Simulation summary

We ran CCSD(T) at the basis limit on the insertion of AlH into H3Ge-NH2 and found that its complex binding energy is 59.23 kJ/mol, its insertion barrier ΔE‡ is -0.57 kJ/mol and its reaction energy ΔE is -243.15 kJ/mol.

We ran ωB97M-V (PySCF, def2-TZVPD) on the insertion of SiH2 into H3Si-NH2 and found that its complex binding energy is 96.21 kJ/mol.

We ran CCSD(T) at the basis limit on BF insertion into H<sub>3</sub>Si-NH<sub>2</sub> and found that its complex binding energy is 1.95 kJ/mol, its insertion barrier ΔE‡ is 29.37 kJ/mol and its reaction energy ΔE is -253.77 kJ/mol.

We ran MP2 (PySCF, basis: jun-cc-pV(Q+d)Z) on GaF insertion into H<sub>3</sub>Si-PH<sub>2</sub> and found that its complex binding energy is 15.10 kJ/mol.